Calculated properties

| crystal | space group | method | result | experiment |
|---|---|---|---|---|
| SiC | Pnnm | r2SCAN | energy separation to the next conduction band at the CBM 0.83 eV; minimum splitting between the top two valence bands near the VBM 0.00 eV; lowest hole effective mass in any crystal direction 0.79 m0; maximum eigenvalue of the hole effective-mass tensor 1.87 m0; energy separation between the VBM and the opposite-spin valence band edge 0.00 eV; energy separation to the next band at the valence band maximum 0.00 eV | SiC (phase not stated): hole mass = 1 m_e (mean value) |
| AlVSiO5 | Pnma | HSE06 | computed band gap 3.26 eV | - |
| In2Ti3O7 | P2_1/m | rev-vdW-DF2 | ρ_calc 4.68 g/cm3; formation energy with respect to competing phases 45 meV per atom | - |
| BaGa4O7 | C2/c | r2SCAN | compression modulus 96 GPa | - |